amorphous Al2O3 with 7.2 OH per nm², MoCl5 adsorbed on a full inhibitor layer of pyrrole (bound by pyrrole + OH* → C4H4N* + H2O; 2.7 per nm²), 1.11 nm² cell, gas at 10 Pa by transition-state theory on optB88-vdW//r²SCAN+rVV10 (remark: not checked against measurements; one patch of a glass that a learned potential made; the slab has a lower form; with estimated vibrations) → log10 of the equilibrium fractional coverage by the intact molecule, ignoring reactions (400 °C) -4.5
amorphous multicomponent oxide with In, Ga and Zn cations in a mole ratio of 3:1:2, In atom (neighbours O at 2.07, 2.08, 2.13, 2.20, 2.30 and 2.57 Å; nearest metal Ga at 3.34 Å; 2.49 Å from the defect) at interstitial H (charge +1; as a hydroxyl; nearest metals Zn at 2.4 Å, In at 2.5 Å, In at 2.7 Å, Ga at 3.0 Å and In at 3.0 Å) by LAK ΔSCF on r²SCAN geometries (remark: not checked against measurements; a learned potential made the glass; without the cell's charged background, about 0.2 eV higher per unit of positive charge) → core-level In 3d binding-energy shift (relative to its element's mean in the defect-free film) -0.06 eV
amorphous multicomponent oxide with In, Ga and Zn cations in a mole ratio of 4:1:1, O atom (bonded to 1 In and 2 Ga; to 2 In and 2 Ga without the defect; 2.77 Å from the defect) at an O vacancy (charge +2; the missing O was bonded to 2 In and 2 Ga; nearest metals Ga at 2.2 Å, In at 2.3 Å, In at 2.5 Å, Ga at 2.8 Å and Zn at 3.3 Å) by r2SCAN meta-GGA (remark: such values missed their lab check; a learned potential made the glass; includes a lasting rearrangement of the glass) → quadrupole coupling C_Q of ¹⁷O 3.88 MHz, field-gradient asymmetry η 0.81
reactant complex of the gas-phase reaction CoCp(CO)2 + Si(OH)4 → Co(OSi(OH)3)(CO)2 + CpH, singlet; second reactant: a molecular model of a silanol, in a model with no Si-H; surface modeled: silica by ωB97X-D3(BJ) → entropy at 298 K and 1 bar relative to the separated reactants -171.6 J/(mol K), total Hirshfeld charge on the first reactant's atoms 0.06 e
hydrogen interstitial near the interface between monoclinic HfO$_2$(001) and amorphous SiO$_2$, 0.5 Å into the amorphous SiO2 from interface 2, bonded to 1 O at charge +1, bonded to 2 Hf at charge -1 by r2SCAN meta-GGA (remark: one site in one model; the H stays a proton, with its electrons on the stack's own atoms; the same calculation in HSE06 missed its lab check) → effective correlation energy U (charge 0) -1.71 eV
single Ba impurity in OSG (SiCOH) with a CH3/Si ratio of 1, charge +2, mean over cells by r²SCAN+rVV10 on r²SCAN geometries (remark: not checked against measurements; the glass is a bond-switching model; a saddle is unconfirmed) → barrier to migrate 10 Å from its lowest site 1.36 eV
amorphous InGaZnO4 of low density (4.75 g/cm³), In atom (bonded to 5 O; 3.56 Å from the defect) at interstitial H (charge -1; as H on metal; nearest metals Ga at 1.6 Å, Zn at 2.4 Å, Ga at 3.3 Å, Zn at 3.4 Å and Zn at 3.5 Å) by HSE06 on r²SCAN geometries (remark: such values missed their lab check, which had only other elements; a learned potential made the glass; usually not the lowest form at this charge) → quadrupole coupling C_Q of ¹¹⁵In 356 MHz
ion-pair dissociation of gaseous LuS into Lu⁺ and S⁻ by electron impact by CCSD(T)//ωB97X-D3(BJ) (remark: not checked against measurements) → thermochemical threshold energy at 0 K 8.22 eV
the aqueous cleavage of the Si-O bond of SiF3-OB(OH)2 (a cluster model of borosilicate glass) by HF, 3 further explicit waters, etchant at 1 mol/L, associative path by DLPNO-CCSD(T)/CBS//B3LYP-D4 plus ωB97M-V/SMD solvation (remark: this method missed its lab check) → Gibbs energy barrier at 25 °C (largest rise from the reactants or any minimum reached first) 38.8 kJ/mol, log10 of the Eyring rate per bond in s⁻¹ (25 °C, 1 mol/L of etchant) 6.0
gas-phase bond fission of PFCl$_2$ yielding PFCl + Cl by B2GP-PLYP-D3(BJ)//ωB97X-D3(BJ) (remark: not checked against measurements) → bond dissociation energy at 0 K 3.37 eV
Ir(111), with a quarter layer of O in fcc hollows (2×2), C atom (in C2H5; bonded to 2 H and C, and to Ir of the surface) of reacted ZnEt2 (split into C2H5Zn (on Ir) and C2H5 (on Ir)), coverage 0.98 per nm² by PBEsol ΔSCF on r²SCAN+rVV10 geometries (remark: its lab check passed, but had no case like this; other products may be lower) → core-level C 1s binding energy (from the Fermi level, calibrated to one measured line) 282.89 eV
isolated neutral Fe–Ba atom pair, lowest electronic state found, relative to the separate atoms by scalar-relativistic r²SCAN (remark: not checked against measurements) → interaction energy (1.3 Å apart) 33.30 eV, interaction energy (1.4 Å apart) 20.17 eV, interaction energy (1.5 Å apart) 11.91 eV, interaction energy (1.6 Å apart) 6.804 eV, interaction energy (1.8 Å apart) 1.272 eV, interaction energy (2 Å apart) -0.469 eV
HfSi (space group Pnma), 0.2 at.% excess Si by PBEsol + dilute-defect thermodynamics (remark: the same calculation in r2SCAN missed its lab check on diffusion in compounds) → effective activation energy at 300 °C of diffusion by the Si vacancy, formation plus migration (along a) 7.38 eV, effective activation energy at 300 °C of diffusion by the Hf antisite-vacancy pair, formation plus migration (along a) 14.15 eV, effective activation energy at 300 °C of diffusion by the Si interstitial, formation plus migration (along a) 4.12 eV
amorphous-phase LaAlO$_3$, reaction La-O + HF → La-F + H-O of one molecule with one La-O bond, at one 2.5 Å bond picked as typical, with the attacked La bonded to 8 O, and the leaving O to 1 Al and 3 La at angles of 92°, 98° and 104° to the bond, in the product by r²SCAN+rVV10 (remark: a learned potential made the glass; other bonds change too; the molecule falls apart with no barrier) → distance from the attacked La to the leaving O 3.28 Å, distance from the attacked La to the molecule's F 2.39 Å, distance from the molecule's F to the transferred H 3.79 Å, distance from the leaving O to the transferred H 0.99 Å
substoichiometric polar Pca2_1 Hf$_{0.5}$Zr$_{0.5}$O$_2$ with uncompensated oxygen vacancies occupying 6.25% of the O sublattice, stress-free, one quasi-random Hf16Zr16O60 cell by HSE06 hybrid DFT (remark: not checked against measurements) → mean static permittivity (at fixed strain) 22.5, mean optical permittivity 5.27, static permittivity along the long axis a (at fixed strain) 20.0, static permittivity along b (at fixed strain) 24.2, static permittivity along the polar axis c (at fixed strain) 23.4
interstitial hydrogen close to the interface between Al$_2$O$_3$ and GaN(0001), 1.3 Å into the GaN from interface 1, the Ga face, (0001), of GaN against Al2O3, bonded to 1 N at charge +1, bonded to 1 Ga at charge -1 by TASK (remark: one site in one model; a metastable level in HSE06; the H stays a proton, with its electrons on the stack's own atoms; the same calculation in HSE06 missed its lab check) → transition level above valence band of GaN (+1/0) 2.57 eV